Computed values

Crystal; Space group; Theory; Result; experimental value
vanadium antimonate; I41md, tetragonal; r²SCAN; "modulus of rigidity (G) 111 GPa; elastic modulus 284 GPa; transverse contraction ratio 0.28; ρ 5.96 g cm⁻³; modulus of hydrostatic compression 217 GPa; universal anisotropy index (5G_V/GR + KV/KR − 6) 1.4"; VSbO4 (P42/mnm): density = 5980 kg/m³
CoPt2Rh6; C2/m, monoclinic; r²SCAN; ΔHf -0.01 eV per atom; -